First-principles data

formula & symmetry & theory & mean imaginary part of the interband dielectric function from 800 to 2500 nm \\
\hline
Ti$_{2}$PdPtCu$_{2}$Ga$_{2}$ & P$\bar{4}$m2, No. 115 & r2SCAN meta-GGA & 27 \\
yttrium zirconium germanide (YZrGe$_{4}$) & Amm2, No. 38 & r2SCAN meta-GGA & 37 \\
scandium ruthenium germanide (ScRuGe) & P$\bar{6}$2m, No. 189 & r2SCAN meta-GGA & 19 \\
Sc2HfZn3 & P4/mmm & r2SCAN meta-GGA & 20 \\
platinum boride (Pt$_{2}$B) & Pnnm, No. 58 & r2SCAN meta-GGA & 13 \\
magnesium gallium nitride (Mg$_{6}$Ga$_{5}$N) & R$\bar{3}$c, No. 167 & r2SCAN meta-GGA & 30 \\
Th-Co-Ga compound ThCoGa & P$\bar{6}$2m, No. 189 & r2SCAN meta-GGA & 46 \\
scandium hafnium niobium carbide (ScHf$_{2}$NbC$_{4}$) & P2/m, No. 10 & r2SCAN meta-GGA & 24 \\